Calculated properties

## Si(100)-(2×1) passivated with one F per dimer atom (two per dimer), etch step F(g) → F (on its neighbour Si), with the surface's Si-Si parted (the first reaction of F• near the Ge-Si back bond of (*Si)2(*SiF)GeF; Ge in place of the reacting Si atom), 1.18 nm² surface cell
r²SCAN+rVV10 results
d_Si-F (new bond, product): 1.63 Å